With harmonic transition-state theory on rev-vdW-DF2, we obtain for the reaction Ru(EtCp)(dmpd)* + O* → Ru(EtCp)* + CH3C(CH2)CHC(CH3)CH2O* on Ru(0001) precovered with 7.5 O per nm² (1.59 nm² cell, dmpd: 2,4-dimethylpentadienyl) (remark: this method missed its lab check on clean surfaces' barriers; the barrier may be too low, as DFT didn't follow the whole path; the path may rise further; only an estimate, as no saddle converged; may be too fast, as any rise to the separated fragments isn't counted) a base-10 logarithm of the per-site forward rate constant in s⁻¹ at 200 °C and unit coverages of -17.9, a base-10 logarithm of the per-site forward rate constant in s⁻¹ at 300 °C and unit coverages of -12.2 and a base-10 logarithm of the per-site forward rate constant in s⁻¹ at 400 °C and unit coverages of -8.2.
Calculations on the reaction HI* → H* + I* on Ir(111) precovered with 13.6 F per nm² (1.03 nm² cell) with harmonic transition-state theory on optB88-vdW//rev-vdW-DF2 (remark: the same calculation in rev-vdW-DF2 missed its lab check on clean surfaces' barriers; an adsorbed state may be short-lived) yield a lg(k_fwd/s⁻¹) at 200 °C of 10.2, a lg(k_fwd/s⁻¹) at 300 °C of 10.7 and a lg(k_fwd/s⁻¹) at 400 °C of 11.0.